Simulation summary

At the PBEsol (partly with r2SCAN force constants) + T-matrix and Boltzmann transport level, Al$_{C}$ in zinc-blende silicon carbide (defect charge +3, 2S = 2, off-center Al (vacancy-interstitial-like geometry), n$_{def}$ = 1×10²⁰ cm⁻³, BTE-RTA at 300 K, phonon-carrier scattering not included) (remark: the same calculation in r2SCAN missed its lab check on dopants that give free carriers; the defect's scattering is probably a little low; leaves out scattering by the defect's spin or reorientation; may not be converged in the phonon mesh; from a small supercell, whose images affect the defect strongly) shows a frequency below which phonons contribute 50% of κ$_{L}$ of 1.8 THz and a phonon mean free path at 50% cumulative thermal conductivity of 2300 nm.